| Compound | Symmetry | System | Theory | Result |
|---|---|---|---|---|
| melilite-type CdGe₂OS₆Sr₂ | - | - | SevenNet-0 (machine-learned potential) | atomic volume 25.0 Å3/atom |
| L12 PtNi3 | Pm-3m | Fe substituting for Ni, 1 in 24 | r2SCAN | density of states within about 0.4 eV of the Fermi energy 1.067 states/eV per atom; DOS spin polarization near EF -70.60 %; total magnetic moment per cell 25.3 Bohr magnetons; largest atomic spin magnetic moment 3.280 Bohr magnetons |
| Ti2CoZn | P4/mmm | (110) surface, 4.2 Å film | HISS | work function φ 4.47 eV |
| In4GaPSb4 | Cm | - | HISS | theoretical min. direct gap 0.615 eV; directionally averaged hole effective mass (harmonic mean) 0.090 m0 |